Task: estimate the r2SCAN result for Li2ZrN2 (P-3m1).
Answer: electron band mass 0.82 m₀

Q: What does r2SCAN give for rhombohedral VLi3O3 (R3m, rhombohedral)?
A: The ΔHf is -2.2 eV/atom.